First-principles data

According to GGA-PBEsol, the V_Se^{0} defect in a sheet of Se1 Te1 Zr1 (supercell size: 36 atoms) (remark: doubtful) has an electron work function of 4.88 eV.